Computed values

We ran r2SCAN+rVV10 on a Zr monomer on Pd(111) (remark: this method missed its lab check on metal adatoms; the program warned about an electronic state; the slab's magnetism may be an artefact) and found that its adsorption energy relative to the free atom (negative = bound) is -7.260 eV.

We ran r2SCAN molecular dynamics on one impact of a neutral 50 eV Ar atom on fluorinated ($\bar{1}$11) surface of monoclinic HfO$_2$, carrying 18.3 F per nm², after 4.6 exchanges per nm², each of an O for 2 F (normally incident, aim offset 0.1 Å from the highest Hf atom, line passing F (1.2 Å above the top) at 1.35 Å and F (1.0 Å above the top) at 1.67 Å, slab 0 K, depth origin at the host's highest atom, increasing downward, negative above) (remark: one trajectory, not a mean) and found that its projectile kinetic energy E$_k$ at time 0.8 fs is 50.02 eV, its projectile kinetic energy E$_k$ at time 5 fs is 49.96 eV, its projectile kinetic energy E$_k$ at time 9.2 fs is 49.25 eV, its projectile kinetic energy E$_k$ at time 13.5 fs is 45.20 eV, its projectile kinetic energy E$_k$ at time 18.1 fs is 32.71 eV and its projectile kinetic energy E$_k$ at time 23.7 fs is 1.83 eV.

When an O atom (bonded to 2 In, 1 Ga and 1 Zn; 2.76 Å from the defect) at interstitial H (charge -1; as H on metal; nearest metals Zn at 1.7 Å, In at 1.8 Å, Zn at 2.8 Å, Ga at 3.1 Å and In at 3.2 Å) in amorphous indium gallium zinc oxide with an atomic ratio of In:Ga:Zn = 3:1:1 is calculated with HSE06 on r2SCAN geometries (remark: such values missed their lab check; a learned potential made the glass; usually not the lowest form at this charge), the nuclear quadrupole coupling constant C_Q of ¹⁷O is 2.62 MHz.

We ran ωB97M-V//ωB97X-D3(BJ) on gaseous Y(allyl)3 (name: tris(allyl)yttrium) and found that its contribution of carbon 2p atomic orbitals to the molecular orbital that loses an electron on vertical ionization is 93 % and its √⟨r²⟩ of the orbital emptied upon vertical ionization is 2.6 Å.